r²SCAN+rVV10 run on amorphous ZrSiO4, one Ar atom, at one cell's bottleneck, in a ring of 3 Zr, 4 Si and 7 O atoms, centred 1.46 Å from the nearest atom of the undisturbed glass, closest contact Ar to O 2.47 Å, at the transition state (remark: a learned potential made the glass; bonds of the glass change) finished: Bader effective charge of argon = -0.02 e, largest shift in position of a host atom = 1.18 Å, glass deformation energy E_def = 1.38 eV
r²SCAN+rVV10 run on amorphous silicon nitride with excess silicon and 13 at.% incorporated H (SiN:H, simulated as Si₅₂N₅₆H₁₆), one Ar atom, at one cell's bottleneck, in a ring of 6 Si and 5 N atoms, centred 0.92 Å from the nearest atom of the undisturbed glass, closest contact Ar to N 2.52 Å, at the transition state (remark: the glass is a bond-switching model; bonds of the glass change) finished: Bader effective charge of argon = -0.07 e, largest shift in position of a host atom = 1.61 Å, glass deformation energy E_def = 3.36 eV, strain energy still stored in the matrix after removal of the gas species = 1.57 eV